| crystal | symmetry | case | theory | energy of hydrogen adsorption with the revised Perdew–Burke–Ernzerhof (RPBE) functional [eV] |
|---|---|---|---|---|
| Sb3Se2 | R-3m | (0001) surface | RPBE | 0.01 |